PBEsol on r2SCAN geometries gives Sb dissolved in WC (P6̄m2) (chemical-potential range limited by precipitation of the pure elements or by vacancies forming spontaneously, without other compounds as competing phases) (remark: the same calculation in r2SCAN missed its lab check) a W-rich equilibrium activation enthalpy of diffusion via V_W, with its most stable site as the zero of energy of 10.23 eV, an equilibrium activation energy Q for diffusion via C vacancies in the W-rich limit, measured from its lowest-energy site of 7.89 eV, an equilibrium activation energy Q for diffusion via W vacancies in the C-rich limit, measured from its lowest-energy site of 9.74 eV and a C-rich equilibrium activation enthalpy of diffusion via V_C, with its most stable site as the zero of energy of 9.37 eV.

optB86b-vdW on r2SCAN geometries gives dissolved Mg in W2C (P-31m) (rich limits set by the pure elements or spontaneous vacancies, ignoring other compounds) (remark: the same calculation in r2SCAN missed its lab check) a W-rich equilibrium activation enthalpy of diffusion via V_W, with its most stable site as the zero of energy of 4.73 eV and an equilibrium activation energy Q for diffusion via W vacancies in the C-rich limit, measured from its lowest-energy site of 4.65 eV.